Computed values

formula  symmetry  functional  formation energy referenced to the Pmn21 phases of LiCuIn4As2S4 and LiCuIn4P2S4 [meV atom⁻¹]
monoclinic Li2Cu2In8As3PS8  Pm, No. 6  PBEsol  0.159